Computed values

r2SCAN+rVV10 shifted to the HSE06 gap run on C15H13ClN2O2S [P-1, no. 2] finished: long-wavelength index of refraction = 1.87, electronic dielectric constant = 3.49, index of refraction n for 589 nm light = 1.95, long-wavelength refractive-index anisotropy = 0.451, optical anisotropy Δn (589 nm) = 0.546, V-number = 12
r2SCAN shifted to the HSE06 gap run on K5GaO4 [Pmmn, no. 59] finished: long-wavelength index of refraction = 1.65, electronic dielectric constant = 2.73, index of refraction n for 589 nm light = 1.69, long-wavelength refractive-index anisotropy = 0.028, optical anisotropy Δn (589 nm) = 0.032, V-number = 23
r2SCAN shifted to the HSE06 gap + spin-orbit coupling run on RbTl2IF2 [P21/m] finished: long-wavelength index of refraction = 2.06, electronic dielectric constant = 4.25, index of refraction n for 589 nm light = 2.18, long-wavelength refractive-index anisotropy = 0.137, optical anisotropy Δn (589 nm) = 0.189, V-number = 11
r2SCAN shifted to the HSE06 gap run on KBi3O4Cl2 [Cmcm, no. 63] finished: long-wavelength index of refraction = 2.12, electronic dielectric constant = 4.49, index of refraction n for 589 nm light = 2.19, long-wavelength refractive-index anisotropy = 0.129, optical anisotropy Δn (589 nm) = 0.142, V-number = 22
r2SCAN shifted to the HSE06 gap run on Na8P2S [C2/m, no. 12] finished: long-wavelength index of refraction = 2.39, electronic dielectric constant = 5.73, index of refraction n for 589 nm light = 2.69, long-wavelength refractive-index anisotropy = 0.106, optical anisotropy Δn (589 nm) = 0.312, direct absorption edge (α = 1 μm⁻¹) = 1.41 eV
r2SCAN+U shifted to the HSE06 gap run on NaTl2CeI6 [R3, no. 146] finished: long-wavelength index of refraction = 1.90, electronic dielectric constant = 3.62, index of refraction n for 589 nm light = 1.95, long-wavelength refractive-index anisotropy = 0.025, optical anisotropy Δn (589 nm) = 0.028, V-number = 26
r2SCAN+rVV10 shifted to the HSE06 gap run on MoTeSe [P63mc, no. 186] finished: long-wavelength index of refraction = 3.78, electronic dielectric constant = 14.3, index of refraction n for 589 nm light = 4.84, long-wavelength refractive-index anisotropy = 0.795, optical anisotropy Δn (589 nm) = 1.317, direct absorption edge (α = 1 μm⁻¹) = 1.63 eV
r2SCAN+rVV10 shifted to the HSE06 gap run on Rb3K4NaBr8 [R-3m, no. 166] finished: long-wavelength index of refraction = 1.62, electronic dielectric constant = 2.61, index of refraction n for 589 nm light = 1.64, long-wavelength refractive-index anisotropy = 0.000, optical anisotropy Δn (589 nm) = 0.000, V-number = 38
r2SCAN+rVV10 shifted to the HSE06 gap run on SrSb2F12 [C2, no. 5] finished: long-wavelength index of refraction = 1.44, electronic dielectric constant = 2.07, index of refraction n for 589 nm light = 1.45, long-wavelength refractive-index anisotropy = 0.005, optical anisotropy Δn (589 nm) = 0.005, V-number = 86
r2SCAN+U shifted to the HSE06 gap run on Sr2YFeO5 [Cmc21, no. 36] finished: long-wavelength index of refraction = 1.93, electronic dielectric constant = 3.72, index of refraction n for 589 nm light = 1.97, long-wavelength refractive-index anisotropy = 0.027, optical anisotropy Δn (589 nm) = 0.028, V-number = 30
r2SCAN+rVV10 shifted to the HSE06 gap run on Sr2MnZrSe5 [Cmc21] finished: long-wavelength index of refraction = 2.70, electronic dielectric constant = 7.32, index of refraction n for 589 nm light = 3.25, long-wavelength refractive-index anisotropy = 0.153, optical anisotropy Δn (589 nm) = 0.389, direct absorption edge (α = 1 μm⁻¹) = 1.56 eV
r2SCAN shifted to the HSE06 gap run on Ce3CuSiS7 [P63, no. 173] finished: long-wavelength index of refraction = 2.38, electronic dielectric constant = 5.65, index of refraction n for 589 nm light = 2.47, long-wavelength refractive-index anisotropy = 0.059, optical anisotropy Δn (589 nm) = 0.061, V-number = 17
r2SCAN+rVV10 shifted to the HSE06 gap run on W3Se2S4 [P3m1, no. 156] finished: long-wavelength index of refraction = 3.32, electronic dielectric constant = 11.0, index of refraction n for 589 nm light = 4.13, long-wavelength refractive-index anisotropy = 0.719, optical anisotropy Δn (589 nm) = 1.565, direct absorption edge (α = 1 μm⁻¹) = 2.05 eV
r2SCAN shifted to the HSE06 gap run on K2Pd(CN)4 [P21/c] finished: long-wavelength index of refraction = 1.62, electronic dielectric constant = 2.62, index of refraction n for 589 nm light = 1.64, long-wavelength refractive-index anisotropy = 0.245, optical anisotropy Δn (589 nm) = 0.260, V-number = 37
r2SCAN+U shifted to the HSE06 gap run on Na3TiP3O9N [P1] finished: long-wavelength index of refraction = 1.62, electronic dielectric constant = 2.62, index of refraction n for 589 nm light = 1.64, long-wavelength refractive-index anisotropy = 0.007, optical anisotropy Δn (589 nm) = 0.007, V-number = 50
r2SCAN+rVV10 shifted to the HSE06 gap run on SrTbCuTe3 [Cmcm, no. 63] finished: long-wavelength index of refraction = 2.87, electronic dielectric constant = 8.26, index of refraction n for 589 nm light = 3.32, long-wavelength refractive-index anisotropy = 0.078, optical anisotropy Δn (589 nm) = 0.058, direct absorption edge (α = 1 μm⁻¹) = 1.79 eV